Computed values

Task: estimate the LAK on r2SCAN geometries result for an O atom (bonded to 1 In, 1 Ga and 1 Zn at 1.83 to 2.10 Å) in low-density amorphous InGaZnO<sub>4</sub> (4.75 g/cm³) (no defects, quench #2) (remark: such values missed their lab check; a learned potential made the glass).
Answer: oxygen-17 quadrupolar coupling C_Q 3.00 MHz